DFT results

- La2FeScO6 in P4/mmm: r2SCAN (remark: doubtful: it includes the strain energy of another functional's geometry) formation enthalpy -3.12 eV/atom
- BeBi2TiO6 in #99: MACE-MPA-0 (machine-learned potential) (remark: doubtful: it includes the strain energy of another functional's geometry) formation enthalpy -2.10 eV/atom
- MgCd2ZnS4 in P3m1: r2SCAN+D3(BJ) (remark: doubtful: it includes the strain energy of another functional's geometry) formation enthalpy -1.07 eV/atom
- GeSc2S2Te2 in #160: LDA formation enthalpy -0.57 eV/atom
- ZrTi3VN5 in #107: RPBE (remark: doubtful: it includes the strain energy of another functional's geometry) formation enthalpy -1.57 eV/atom
- InB7N8 in #187: vdW-DF2 (remark: doubtful: it includes the strain energy of another functional's geometry) formation enthalpy -0.02 eV/atom
- Mg2HfGeO6 in #146: PBE formation enthalpy -2.63 eV/atom
- MnFePt6 in #123: PBE formation enthalpy -0.28 eV/atom
- Mn4P in Pm-3m: r2SCAN (remark: not the ground state) formation enthalpy 0.13 eV/atom
- NaBrF2 in #166: PBE+SOC formation enthalpy -1.71 eV/atom
- KLaZr2O6 in #38: PBEsol formation enthalpy -3.28 eV/atom
- ordered In0.5Ga0.5N in #156: r2SCAN formation enthalpy -0.29 eV/atom
- CsCl-type MgTl: PET-MAD-S 1.6 (machine-learned potential) formation enthalpy -0.05 eV/atom; vs experiment: formation enthalpy -12 kcal/mol (298 K)
- Co4NiSi10 in #87: rSCAN (remark: doubtful: it includes the strain energy of another functional's geometry) formation enthalpy -0.42 eV/atom
- Ta3Nb4Ru7 in #99: PBEsol (remark: doubtful: it includes the strain energy of another functional's geometry) formation enthalpy -0.24 eV/atom
- SnGe2N4 in Imma: RPBE (remark: doubtful: it includes the strain energy of another functional's geometry) formation enthalpy 0.38 eV/atom
- TiNbN2 in #12: r2SCAN (remark: doubtful: it includes the strain energy of another functional's geometry) formation enthalpy -1.52 eV/atom
- CrMoC2 in #166: PBEsol formation enthalpy 0.07 eV/atom
- AgAuTe in #70: PBEsol formation enthalpy 0.07 eV/atom
- Pb3ZrNb2O9 in #8: PBEsol formation enthalpy -2.20 eV/atom
- KAlZr2O6 in #38: PBE formation enthalpy -2.85 eV/atom
- Pb2CuWO6 in #87: PBEsol formation enthalpy -1.48 eV/atom
- CaAgPO4 in #63: MACE-MPA-0+D3(BJ) (machine-learned potential) formation enthalpy -2.40 eV/atom
- Sn4S3Se4Te in #156: rev-vdW-DF2 formation enthalpy -0.17 eV/atom
- ZrMnGa2 in #65: AM05 (remark: doubtful: it includes the strain energy of another functional's geometry) formation enthalpy -0.32 eV/atom
- MoVP2I2 in #187: LAK (remark: doubtful: it includes the strain energy of another functional's geometry) formation enthalpy -0.09 eV/atom
- Ba2CuTe3 in #174: PET-OMat-S (machine-learned potential) formation enthalpy -0.87 eV/atom
- Ti4Al2CN in #164: SevenNet-0 (machine-learned potential) formation enthalpy -1.00 eV/atom
- tetragonal SrHfO3 in I4/mcm: PBE formation enthalpy -3.32 eV/atom; vs experiment: SrHfO3 (Pnma): formation enthalpy -426.26 kcal/mol (298 K)
- ordered Al0.5Ga1.5O3 in #8: MACE-MPA-0+D3(BJ) (machine-learned potential) formation enthalpy -2.36 eV/atom
- Ba2SnNbO6 in #123: PBE formation enthalpy -2.45 eV/atom
- Ga2Al4NAs5 in P3m1: PBEsol formation enthalpy -0.35 eV/atom